Relaxed structures from a DFT study of Cl on Se's site next to Ta on W's site in WSe2 (P63/mmc); 2H polytype, at the measured lattice

They can include metastable forms, forms that only their symmetry keeps from distorting, and reference structures, such as a clean host or a free molecule. Many lattices were held, and may come from another functional. Learned potentials proposed many of the starting structures, and made any amorphous part.

A supercell with the defect (1 Cl, 47 Se, 1 Ta and 23 W atoms), relaxed in r2SCAN:
72
Lattice="-9.846 5.6846 0 -9.846 -5.6846 0 3.282 0 12.96" pbc="T T T"
Se -8.197 -4.741 1.578
Se -13.121 -1.9 1.577
Se -9.836 -1.898 1.577
Se -6.556 -1.901 1.577
Se -3.273 -1.898 1.578
Se -14.761 0.942 1.577
Se -11.479 0.943 1.575
Se -8.198 0.942 1.577
Se -4.913 0.943 1.576
Se -1.634 0.943 1.578
Se -9.838 3.786 1.578
Se -6.557 3.786 1.575
W -9.836 -3.793 3.244
W -6.554 -3.794 3.244
W -14.759 -0.952 3.244
W -11.477 -0.951 3.242
W -8.194 -0.951 3.245
W -4.913 -0.951 3.244
W -1.631 -0.951 3.245
W -13.117 1.891 3.243
W -9.836 1.891 3.244
W -6.554 1.891 3.24
W -3.272 1.891 3.245
W -8.195 4.733 3.244
Se -8.197 -4.742 4.91
Se -13.119 -1.898 4.91
Se -9.838 -1.898 4.909
Se -6.554 -1.9 4.91
Se -3.274 -1.9 4.91
Se -14.76 0.944 4.909
Se -11.478 0.942 4.909
Se -8.194 0.944 4.91
Se -4.917 0.945 4.909
Se -1.631 0.944 4.91
Se -9.837 3.786 4.91
Se -6.555 3.782 4.909
Se -9.851 -3.787 8.045
Se -6.566 -3.781 8.047
Se -8.207 -0.963 8.033
Se -14.777 -0.943 8.047
Se -4.929 -0.936 8.048
Se -1.64 -0.945 8.046
Se -13.134 1.9 8.045
Se -9.866 1.911 8.032
Se -3.289 1.899 8.046
Se -8.204 4.738 8.047
Se -11.499 -0.948 8.055
Cl -6.548 1.913 8.147
W -8.21 -4.734 9.709
W -13.147 -1.898 9.717
W -9.854 -1.899 9.713
W -6.56 -1.887 9.716
W -3.288 -1.889 9.709
Ta -8.223 0.945 9.733
W -4.913 0.949 9.727
W -14.774 0.951 9.71
W -11.501 0.954 9.713
W -1.649 0.952 9.709
W -9.844 3.8 9.715
W -6.566 3.81 9.727
Se -9.851 -3.79 11.377
Se -6.566 -3.786 11.378
Se -8.212 -0.968 11.406
Se -14.779 -0.935 11.387
Se -11.496 -0.946 11.375
Se -4.918 -0.938 11.383
Se -1.645 -0.94 11.376
Se -13.136 1.902 11.378
Se -9.875 1.91 11.406
Se -6.545 1.913 11.401
Se -3.283 1.889 11.386
Se -8.203 4.747 11.383

A supercell with the defect (1 Cl, 47 Se, 1 Ta and 23 W atoms), relaxed in HSE06:
72
Lattice="-9.846 5.6846 0 -9.846 -5.6846 0 3.282 0 12.96" pbc="T T T"
Se -8.196 -4.741 1.588
Se -13.119 -1.9 1.588
Se -9.835 -1.899 1.588
Se -6.554 -1.9 1.588
Se -3.272 -1.899 1.588
Se -14.759 0.942 1.588
Se -11.477 0.942 1.587
Se -8.197 0.941 1.588
Se -4.911 0.942 1.587
Se -1.631 0.942 1.588
Se -9.836 3.786 1.589
Se -6.554 3.786 1.587
W -9.835 -3.794 3.242
W -6.553 -3.794 3.242
W -14.758 -0.952 3.242
W -11.476 -0.952 3.24
W -8.193 -0.952 3.243
W -4.912 -0.952 3.242
W -1.63 -0.952 3.243
W -13.116 1.89 3.241
W -9.835 1.891 3.242
W -6.553 1.89 3.237
W -3.271 1.891 3.242
W -8.194 4.733 3.242
Se -8.195 -4.742 4.895
Se -13.117 -1.899 4.895
Se -9.837 -1.898 4.895
Se -6.553 -1.9 4.896
Se -3.272 -1.9 4.895
Se -14.758 0.944 4.895
Se -11.477 0.942 4.895
Se -8.193 0.944 4.895
Se -4.915 0.945 4.894
Se -1.63 0.943 4.896
Se -9.835 3.786 4.895
Se -6.554 3.782 4.894
Se -8.208 -0.967 8.048
Se -9.871 1.913 8.046
Se -9.853 -3.786 8.059
Se -6.567 -3.781 8.061
Se -14.776 -0.941 8.061
Se -11.499 -0.947 8.068
Se -4.93 -0.938 8.063
Se -1.642 -0.943 8.06
Se -13.136 1.901 8.059
Se -3.289 1.9 8.06
Se -8.208 4.742 8.062
Cl -6.547 1.915 8.168
W -8.211 -4.733 9.712
W -13.148 -1.898 9.718
W -9.857 -1.9 9.715
W -6.559 -1.889 9.719
W -3.289 -1.889 9.712
Ta -8.224 0.946 9.736
W -4.914 0.95 9.727
W -14.775 0.951 9.712
W -11.504 0.954 9.714
W -1.65 0.952 9.711
W -9.846 3.802 9.717
W -6.567 3.81 9.727
Se -9.853 -3.789 11.368
Se -6.567 -3.787 11.368
Se -8.214 -0.972 11.396
Se -14.781 -0.936 11.375
Se -11.498 -0.945 11.364
Se -4.919 -0.937 11.372
Se -1.647 -0.939 11.366
Se -13.137 1.902 11.368
Se -9.879 1.911 11.395
Se -6.545 1.915 11.391
Se -3.285 1.89 11.375
Se -8.204 4.748 11.371

A supercell with the defect (1 Cl, 47 Se, 1 Ta and 23 W atoms), relaxed in PBEsol:
72
Lattice="-9.846 5.6846 0 -9.846 -5.6846 0 3.282 0 12.96" pbc="T T T"
Se -8.192 -4.74 1.572
Se -13.115 -1.898 1.571
Se -9.831 -1.898 1.571
Se -6.551 -1.9 1.571
Se -3.268 -1.898 1.572
Se -14.755 0.944 1.571
Se -11.474 0.943 1.569
Se -8.194 0.943 1.57
Se -4.907 0.943 1.57
Se -1.628 0.943 1.572
Se -9.833 3.787 1.571
Se -6.551 3.787 1.569
W -9.831 -3.792 3.241
W -6.549 -3.793 3.242
W -14.754 -0.951 3.241
W -11.472 -0.951 3.24
W -8.189 -0.951 3.242
W -4.908 -0.951 3.241
W -1.625 -0.951 3.243
W -13.112 1.892 3.241
W -9.831 1.892 3.241
W -6.549 1.892 3.236
W -3.267 1.892 3.241
W -8.19 4.734 3.241
Se -8.192 -4.741 4.912
Se -13.114 -1.898 4.911
Se -9.833 -1.898 4.911
Se -6.549 -1.899 4.911
Se -3.269 -1.899 4.912
Se -14.755 0.944 4.911
Se -11.473 0.943 4.911
Se -8.19 0.945 4.909
Se -4.911 0.945 4.908
Se -1.627 0.944 4.912
Se -9.831 3.786 4.911
Se -6.55 3.783 4.908
Se -9.856 -3.788 8.042
Se -6.572 -3.782 8.044
Se -8.213 -0.965 8.032
Se -14.78 -0.942 8.046
Se -4.935 -0.936 8.047
Se -1.646 -0.946 8.042
Se -13.14 1.9 8.041
Se -9.874 1.91 8.03
Se -3.292 1.899 8.044
Se -8.21 4.737 8.046
Se -11.502 -0.948 8.053
Cl -6.551 1.914 8.176
W -8.215 -4.736 9.711
W -13.15 -1.898 9.719
W -9.858 -1.901 9.714
W -6.567 -1.891 9.719
W -3.294 -1.889 9.71
Ta -8.225 0.946 9.736
W -14.78 0.951 9.711
W -11.507 0.955 9.713
W -4.92 0.952 9.729
W -1.653 0.95 9.71
W -9.852 3.798 9.717
W -6.569 3.806 9.73
Se -9.856 -3.792 11.383
Se -6.572 -3.789 11.384
Se -8.218 -0.972 11.412
Se -14.782 -0.936 11.392
Se -11.499 -0.944 11.38
Se -4.924 -0.939 11.387
Se -1.653 -0.941 11.382
Se -13.142 1.903 11.383
Se -9.883 1.911 11.411
Se -6.548 1.915 11.415
Se -3.286 1.89 11.392
Se -8.209 4.745 11.387

A supercell with the defect (1 Cl, 47 Se, 1 Ta and 23 W atoms), relaxed in RPBE:
72
Lattice="-9.846 5.6846 0 -9.846 -5.6846 0 3.282 0 12.96" pbc="T T T"
Se -8.198 -4.735 1.552
Se -13.122 -1.894 1.551
Se -9.837 -1.894 1.551
Se -6.556 -1.896 1.552
Se -3.274 -1.893 1.552
Se -14.762 0.947 1.551
Se -11.479 0.947 1.551
Se -8.199 0.947 1.551
Se -4.914 0.947 1.55
Se -1.634 0.948 1.553
Se -9.838 3.79 1.552
Se -6.556 3.791 1.551
W -9.836 -3.788 3.242
W -6.554 -3.789 3.242
W -14.759 -0.947 3.243
W -11.477 -0.947 3.24
W -8.194 -0.946 3.243
W -4.913 -0.946 3.242
W -1.63 -0.947 3.243
W -13.118 1.896 3.241
W -9.836 1.897 3.243
W -6.554 1.895 3.238
W -3.273 1.897 3.242
W -8.195 4.739 3.242
Se -8.197 -4.736 4.932
Se -13.119 -1.894 4.932
Se -9.838 -1.893 4.932
Se -6.554 -1.895 4.931
Se -3.274 -1.895 4.932
Se -14.76 0.949 4.931
Se -11.479 0.947 4.93
Se -8.195 0.949 4.932
Se -4.916 0.95 4.931
Se -1.632 0.948 4.931
Se -9.836 3.791 4.932
Se -6.556 3.787 4.93
Se -9.85 -3.792 8.024
Se -6.566 -3.786 8.025
Se -11.497 -0.952 8.032
Se -8.209 -0.969 8.01
Se -1.641 -0.95 8.023
Se -14.775 -0.945 8.026
Se -4.929 -0.942 8.027
Se -13.133 1.895 8.022
Se -9.869 1.906 8.008
Se -3.286 1.893 8.023
Se -8.204 4.735 8.025
Cl -6.547 1.909 8.134
W -8.21 -4.74 9.712
W -13.145 -1.903 9.718
W -9.854 -1.904 9.715
W -6.562 -1.894 9.718
W -3.288 -1.895 9.711
W -14.775 0.947 9.712
W -11.501 0.949 9.714
Ta -8.222 0.941 9.735
W -4.913 0.946 9.728
W -1.648 0.946 9.711
W -9.845 3.794 9.716
W -6.565 3.803 9.728
Se -9.85 -3.795 11.403
Se -6.566 -3.791 11.405
Se -8.212 -0.974 11.431
Se -14.778 -0.941 11.411
Se -11.494 -0.95 11.401
Se -4.919 -0.943 11.406
Se -1.646 -0.946 11.403
Se -13.135 1.896 11.404
Se -9.875 1.907 11.431
Se -6.544 1.909 11.429
Se -3.282 1.885 11.412
Se -8.202 4.741 11.408
